LuGaO$_{3}$ (space group P3m1, no. 156), Zr$_\text{Lu}$, under -3.6% of biaxial strain in the (0001) plane (on the ordered crystal's own axes), 25% Zr by DFT-PBEsol (remark: doubtful) -> total spin moment m$_{s}$ of the cell 0.112 Bohr magnetons, maximum site-projected spin moment 0.008 Bohr magnetons